Computed values

Calculations on tetragonal Mg2PdSn [P4/mmm] with r²SCAN yield a field gradient Vzz (Mg) of 0.28 ×10²¹ V/m², a field gradient's asymmetry (Mg) of 0.00, a quadrupole coupling size (Mg) of 1.36 MHz, a highest NQR line (Mg) of 0.408 MHz, a field gradient Vzz (Pd) of 3.55 ×10²¹ V/m² and a field gradient's asymmetry (Pd) of 0.00.

Calculations on cubic ScB12 [Fm-3m] with r²SCAN yield a field gradient Vzz (Sc) of 0.00 ×10²¹ V/m², a field gradient Vzz (B) of 1.28 ×10²¹ V/m², a field gradient's asymmetry (B) of 0.89, a quadrupole coupling size (B) of 1.26 MHz and a highest NQR line (B) of 0.709 MHz.